Computed values

| Compound | Case | Functional | Result |
|---|---|---|---|
| Ti in place of one N atom 0.8 Å below the N-terminated ε-TaN(10-11) surface | off-site relaxation of Ti | rev-vdW-DF2 | perpendicular height of titanium measured from the outermost atoms of the clean surface 0.70 Å; off-centre displacement of the titanium atom 1.68 Å; distance from the titanium atom to its nearest nitrogen neighbor 1.97 Å; Bader net atomic charge Q(Ti) 0.72 e; greatest distance moved by a host atom 0.23 Å |
| one Ti atom filling a single Rh vacancy 4.3 Å beneath the Al/Rh-terminated (110) facet of RhAl | - | rev-vdW-DF2 | perpendicular height of titanium measured from the outermost atoms of the clean surface -4.23 Å; off-centre displacement of the titanium atom 0.10 Å; distance from the titanium atom to its nearest aluminum neighbor 2.67 Å; distance from the titanium atom to its nearest rhodium neighbor 2.82 Å; Bader net atomic charge Q(Ti) 0.99 e; greatest distance moved by a host atom 0.16 Å |